Simulation summary

BiAgY$_4$S$_8$ (R3m) was studied in r2SCAN with spin–orbit coupling, where its hole-band spin splitting equals 6 meV, its spin splitting of the conduction band equals 43 meV and its spin-splitting coefficient α$_{CB}$ equals 0.57 eV Å.

Within r2SCAN+rVV10 shifted to the HSE06 gap, GaZnCsAs$_2$ (C2/m) is found to have a long-wavelength refractive index of 2.98, an electronic contribution to the dielectric constant of 8.88, a n at 589 nm of 3.45, a long-wavelength birefringence of 0.284, a birefringence Δn at 589 nm of 0.615 and an optical absorption edge at 1 μm⁻¹ (direct transitions only) of 1.22 eV.

GaMn$_4$V$_5$ (P4/mmm) was studied in r2SCAN meta-GGA, where its bulk elastic modulus equals 96 GPa.

Within r2SCAN meta-GGA, ordered Rb$_{0.25}$K$_{0.75}$O$_2$ (I4/mmm) is found to have a formation energy per atom of -0.9 eV/atom.